First-principles data

Within r2SCAN with HSE06 band edges, Ge5Si11 (Cm) is found to have a p-type doping limit above the VBM of -1.53 eV and an E$_C$ − E$_F$ at the n-type dopability limit of -0.93 eV.

The (010) face of SrP$_2$O$_6$ (P2$_1$/c) (top layer O, then PO, O, O and P) was studied in r2SCAN meta-GGA, where its surface energy equals 0.65 J/m2.

Within r2SCAN meta-GGA, the (100) surface of Sr2Ir(OH)8 (P21/c) (ending in H (out of OH) over O, H, O (out of OH) and Sr) is found to have a surface energy of 0.36 J/m2.

Within HSE06 hybrid DFT, the (111) face of BaCu$_3$O$_4$ (Cmmm) (top layer O, then Cu, from the bulk band edges) is found to have an ionization energy of 5.02 eV.

Within r2SCAN meta-GGA, a disordered solid solution of GdAl$_{0.75}$Sc$_{0.25}$O$_3$ (Pnma) is found to have a ΔE$_f$ of -3.61 eV/atom.

Within HSE06 hybrid DFT, a N atom occupying a S lattice site in AgZn$_3$InS$_5$ (P1) (Wyckoff position 1a (0.86, 0.13, 0.4)) (remark: further charges may be stable) is found to have an ε(+1/−1) − E$_v$ of 0.25 eV and an E$_c$ − ε(+1/−1) of 2.16 eV.

The (010) face of La(H$_2$PO$_2$)$_3$·H$_2$O (P$\bar{1}$) (top layer half a layer of H, then O) was studied in r2SCAN+rVV10, where its occupied surface-state energy relative to the VBM equals 0.56 eV and its mean in-plane tensile surface stress equals 0.1 N/m.

A pair made of a H interstitial and an In atom occupying a Zn lattice site in zinc-blende ZnSe was studied in HSE06 hybrid DFT (remark: shallow levels aren't counted), where its highest charge state in which the defect is stable equals 2 e and its lowest stable charge state equals 0 e.

The (010) surface of Ag3Sb (Pmm2) (ending in 2 Ag over AgSb) was studied in r2SCAN meta-GGA, where its work function Φ equals 4.46 eV.

Within PBE0, a pair made of a Mg atom occupying a Hf lattice site and a Ga atom occupying a Hf lattice site in HfZrO$_4$ (Pc) (atomically ordered alloy) (remark: some electrons of Ga_Hf–Mg_Hf(-5) may be the host's own; Ga_Hf–Mg_Hf(-5) may not be converged; the host may rearrange around Ga_Hf–Mg_Hf(-5); some electrons of Ga_Hf(-3) may be the host's own; the host may rearrange around Ga_Hf(-3)) is found to have a binding energy of the complex for (Ga$_{Hf}$–Mg$_{Hf}$)$^{-5}$ formed from Ga$_{Hf}^{-3}$ + Mg$_{Hf}^{-2}$ (positive = bound) of -0.62 eV.

An Al atom occupying a Zr lattice site in 1T-ZrSe$_2$ (in the growth regime where the defect forms most readily) was studied in r2SCAN+rVV10 with HSE06 band edges, where its formation energy E$_f$ of the defect with charge 0 for a Fermi level at the top of the valence band equals 1.21 eV and its formation energy E$_f$ of the defect with charge -1 for a Fermi level at the top of the valence band equals 1.22 eV.

Within r2SCAN+rVV10, the (011) face of C$_8$H$_{12}$Cu$_2$O$_8$P$_2$ (P2$_1$/c) (top layer H (out of HO), then H (out of CH$_2$O$_3$), O, half a layer of H, 3 H, Cu, H, CHO$_3$ (out of CH$_2$O$_3$), O (out of HO) and CuC, from the bulk band edges) is found to have an ionization energy of 5.47 eV.

Within r2SCAN+rVV10, the (010) face of Ag$_2$InSnS$_4$ (Pmn2$_1$) (top layer 2 S, then 2 Ag) is found to have a mean in-plane tensile surface stress of 0.2 N/m.

Within r2SCAN+rVV10 with HSE06 band edges, Ta vacancy in Tl3Cu3Ta2S8 (C2) (in the growth that favours it most) (remark: further charges may be stable) is found to have a formation energy E$_f$ of the defect with charge -4 for a Fermi level at the top of the valence band of 7.71 eV and a formation energy E$_f$ of the defect with charge -5 for a Fermi level at the top of the valence band of 9.60 eV.

Within HSE06 hybrid DFT, a F atom occupying a S lattice site in Zn$_3$Se$_2$S (Cc) is found to have an ε(+1/−1) − E$_v$ of 2.23 eV and an E$_c$ − ε(+1/−1) of 0.44 eV.

A Si-site vacancy in orthorhombic SiP (Cmc2$_1$) (Wyckoff position 4a (0, 0.2, 0.44)) was studied in r2SCAN+rVV10 with HSE06 band edges (remark: further charges may be stable), where its zero-phonon line (ZPL) for hole capture at q = -1 equals 1.29 eV, its relaxation energy for hole capture in charge state -1 equals 0.21 eV, its average phonon energy ⟨ħω⟩ for hole trapping at a defect of charge -1 equals 37 meV, its S (Huang–Rhys, lower bound) for h⁺ capture at q = -1 equals 5.7, its classical barrier ΔE$_b$ for non-radiative hole capture in the -1 charge state equals 1.34 eV and its luminescence band maximum for radiative capture of a hole by the defect with charge -1 equals 1.07 eV.

C$_{14}$H$_9$LaN$_2$O$_{10}$ (P$\bar{1}$) was studied in r2SCAN+rVV10, where its vertical distance between the top and bottom atoms of a layer equals 6.93 Å, its centre-to-centre layer separation in the crystal equals 6.13 Å and its min. interlayer contact length equals 1.68 Å.

The (101) face of LaRh$_2$Sn$_4$ (Pnma) (top layer Sn, then Sn, Sn and 2 La) was studied in r2SCAN meta-GGA, where its outward displacement of the outermost Sn atoms relative to the slab centre equals 0.01 Å.

An O atom occupying a N lattice site in K$_2$Sn(NH$_2$)$_6$ (R$\bar{3}$) (assuming phase equilibrium with the bulk decomposition products) was studied in r2SCAN with HSE06 band edges (remark: further charges may be stable), where its formation energy (E$_F$ = E$_g$/2) equals 0.27 eV.

The (2$\bar{2}$1) face of Ca$_4$ZrN$_4$ (P$\bar{1}$) (top layer Ca$_4$ZrN$_4$, then Ca$_4$ZrN$_4$, from the bulk band edges) was studied in r2SCAN meta-GGA, where its ionization energy equals 2.76 eV.

The (10$\bar{1}$1) face of hexagonal ZrO (top layer O, then Zr) was studied in r2SCAN meta-GGA, where its outward displacement of the outermost O atoms relative to the slab centre equals -0.19 Å.

The (100) surface of Hf3Ge2 (P4/mbm) (ending in Hf over Ge and, on the other side, ending in Ge over Hf) was studied in r2SCAN meta-GGA, where its mean surface excess energy per unit area equals 2.02 J/m2 and its average isotropic surface stress (positive = tensile) equals 1.9 N/m.

Within DD-RSH-CAM, a Pb atom occupying a Bi lattice site in tetragonal zircon BiVO$_4$ is found to have an ε(+1/−1) − E$_v$ of 1.37 eV and an E$_c$ − ε(+1/−1) of 3.31 eV.

Within r2SCAN with HSE06 band edges, a native Ca interstitial in Ca$_2$TiO$_4$ (Pnma) (remark: further charges may be stable) is found to have an unpaired electron count at charge +2 of 0.00, an unpaired electron count at charge +1 of 1 and an unpaired electron count at charge 0 of 2.